First-principles data

| formula | system | method | remark | 2D elastic stiffness constant C11 of the monolayer [N/m] | 2D elastic stiffness constant C12 of the monolayer [N/m] |
|---|---|---|---|---|---|
| AbBcBbA BcCaCcB to AbBcBbA CaAbAaC sliding transition of a parallel WSi2N4 bilayer | biaxially strained by -4%, stacking written from the bottom layer up, anion sites capitalized | LDA | not checked against measurements | 724.3 | 248.8 |
| bilayer of PtSSe (S-Pt-Se from the bottom) on PtSSe (Se-Pt-S from the bottom) sliding from AcB CaB to AcB AbC stacking | stacking sequence read from the bottom up, capital letters denote anions | LDA | not checked against measurements | 80.2 | 21.8 |